1. CaMnB4 [Cmmm]: DFT (r2SCAN) plasma frequency ω_p 1.55 eV, rms band velocity at the Fermi level 2.66 ×10⁵ m/s, interconnect figure of merit ρλ 60.2 ×10⁻¹⁶ Ω m², smallest principal plasma frequency 1.40 eV, ω_p,max 1.67 eV, product of bulk resistivity and mean free path (ρ_0λ) along the optimal axis 51.9 ×10⁻¹⁶ Ω m²
2. TaVNi14 [P4/mmm]: DFT (r2SCAN) plasma frequency ω_p 2.64 eV, rms band velocity at the Fermi level 1.91 ×10⁵ m/s, interconnect figure of merit ρλ 18.0 ×10⁻¹⁶ Ω m², smallest principal plasma frequency 1.95 eV, ω_p,max 2.92 eV, product of bulk resistivity and mean free path (ρ_0λ) along the optimal axis 15.4 ×10⁻¹⁶ Ω m²